Computed values

r2SCAN meta-GGA run on ordered Ba0.25Sr0.5Ca0.25S in Cmmm, orthorhombic, (001)-plane biaxial strain: -3% finished: directionally averaged hole effective mass (harmonic mean) = 0.563 m_0, strain energy = 17.61 meV atom⁻¹, average in-plane stress (tensile positive) = -3.464 GPa
AM05 run on CsBe2I5 in C2 (remark: doubtful) finished: directionally averaged hole effective mass (harmonic mean) = 0.919 m_0
DFT-LDA run on C2H18CdN2O12S2 in P-1, triclinic (remark: doubtful) finished: directionally averaged hole effective mass (harmonic mean) = 3.841 m_0
GGA-PBEsol run on cadmium silicon phosphide chalcopyrite, under uniaxial strain of -2.4% in the [110] direction finished: directionally averaged hole effective mass (harmonic mean) = 0.277 m_0, strain energy = 4.096 meV atom⁻¹, axial stress under uniaxial loading (tensile positive) = -2.634 GPa; vs measured: unstrained CdSiP2 (chalcopyrite, I-42d): hole mass 0.7 m_e
GGA-PBEsol run on KCdCO3Cl in P-6m2 (remark: doubtful) finished: directionally averaged hole effective mass (harmonic mean) = 5.487 m_0
mBJ run on KAgTlAlS4 in I-4 finished: directionally averaged hole effective mass (harmonic mean) = 1.833 m_0
r2SCAN meta-GGA run on ordered InBr0.8I0.2 in C2/m, monoclinic (remark: doubtful) finished: directionally averaged hole effective mass (harmonic mean) = 0.304 m_0
GLLB-SC run on SrCaMgPAs in Cmc21, orthorhombic finished: directionally averaged hole effective mass (harmonic mean) = 0.653 m_0
r2SCAN meta-GGA run on ZnAl2SnO6 in R3, R3 order with 77% unlike pairs finished: directionally averaged hole effective mass (harmonic mean) = 2.211 m_0, relative energy taking the R3 atomic ordering with 100% unlike-species pairs as zero = 5.136 meV atom⁻¹
r²SCAN+D3(BJ) run on C18H10Cl2As2 in P21/c, monoclinic (remark: doubtful) finished: directionally averaged hole effective mass (harmonic mean) = 4.326 m_0
GGA-PBEsol run on KCO2H in Cmcm, orthorhombic, (100)-plane biaxial strain: -1% finished: directionally averaged hole effective mass (harmonic mean) = 2.357 m_0, median ħω of optical transitions = 11.95 eV, strain energy = 0.466 meV atom⁻¹, average in-plane stress (tensile positive) = -0.333 GPa
r²SCAN+D3(BJ)-ATM run on C2N2S in Pbca, orthorhombic, (100)-plane biaxial strain: +3% finished: directionally averaged hole effective mass (harmonic mean) = 5.164 m_0, strain energy = 1.862 meV atom⁻¹, average in-plane stress (tensile positive) = 0.540 GPa